KLa2TaS4O2 (P-1) by r2SCAN+D3(BJ)-ATM (remark: doubtful) -> hole effective mass m_h* harmonically averaged over directions 2.182 m0
triclinic GaAl4PN4 (P1) by LMBJ (remark: doubtful) -> hole effective mass m_h* harmonically averaged over directions 1.416 m0
trigonal AgIrS2 (silver iridium sulfide) (P-3m1) by r²SCAN -> hole effective mass m_h* harmonically averaged over directions 0.416 m0
SrCdS2O8 (R-3) by r2SCAN+D4 (remark: doubtful) -> hole effective mass m_h* harmonically averaged over directions 3.035 m0
triclinic ordered AuInTe0.5Se1.5 (P1) by PBEsol -> hole effective mass m_h* harmonically averaged over directions 0.399 m0, G_H 10.24 GPa, aggregate Young's modulus Y (VRH) 26.78 GPa, highest Γ-point phonon frequency of the simulation cell 224.1 cm^-1, mixing enthalpy with respect to P1 AuInTe2 and P1 AuInSe2 4.756 meV per atom, Poisson's ratio (Hill) 0.307
cubic NaMoAl2F6 (sodium molybdenum aluminum fluoride) (Fm-3m) by r²SCAN (remark: doubtful) -> hole effective mass m_h* harmonically averaged over directions 7.324 m0
PdSiS3 (C2/m) by LDA -> hole effective mass m_h* harmonically averaged over directions 1.227 m0
ZnCuP2O7 (P1) by HISS -> hole effective mass m_h* harmonically averaged over directions 1.232 m0, maximum site-projected spin moment 0.837 Bohr magnetons